First-principles data

When Te substituting for Sb in AlGa5P4Sb2 (space group No. 25) (1 out of 8) is calculated with DFT (r2SCAN), the ΔE_sub is 0.5 eV. We ran DFT-PBEsol on Cd substituting for Ca in CaGe2PtZn (space group No. 119) (1 out of 5) and found that its ΔE_sub is 2.7 eV. When Sc substituting for Cu in stannite Cu2Se4SnZn (1 out of 10) is calculated with DFT-PBEsol, the ΔE_sub is -1.9 eV. When Au substituting for Cd (site 1 of 3) in Cd3ZnSSe3 (space group Pm) (1 in 12) is calculated with MS-B86bl (remark: doubtful: it includes the strain energy of another functional's geometry), the ΔE_sub is 2.2 eV.